Computed values

Calculations on a FeB-type YNi(001) slab (8.2 Å thick) with DFT (PBE) yield a WF of 3.12 eV.
Calculations on the (11-20) surface of HfMoCN in P3m1 (4.5 Å film) with r2SCAN meta-GGA yield a density of states within about 0.2 eV of the Fermi energy of 0.672 states/eV per atom.
With DFT (PBE), we obtain for a CoNiGeSi(010) slab in Pmn21 (10.5 Å thick) a density of states within about 0.2 eV of the Fermi energy of 0.757 states/eV per atom.
With HSE06 hybrid DFT, we obtain for the point defect P_Se (site 4 of 5) in a sheet of Sn3SSe5 (1 out of 15) (remark: doubtful) a VBM depth below vacuum of 6.38 eV.